First-principles data

CH3CHI adsorbed on Cu(111) was studied in rev-vdW-DF2, where its shortest bond from adsorbate C to surface Cu equals 1.98 Å, its shortest bond from adsorbate I to surface Cu equals 2.74 Å, its longest C-H bond length within the adsorbate equals 1.11 Å, its C-C bond length within the adsorbate equals 1.51 Å and its C-I bond length within the adsorbate equals 2.28 Å.